First-principles data

When a Zr atom occupying a Ca lattice site (next to 4 Au and 3 Pt) in Ca-Pt-Au compound Ca₂PtAu in Amm2, no. 38 (1 out of 12) is calculated with SevenNet-0 (machine-learned potential), the substitution energy is 0.26 eV.

We ran r²SCAN on a Pt atom occupying an Ag lattice site (next to 2 Ag and 11 Co) in Co-Ni-Ag compound Co₅NiAg₂ in Cm, no. 8 (1 out of 6) (remark: doubtful: it includes the strain energy of another functional's geometry) and found that its substitution energy is -1.29 eV.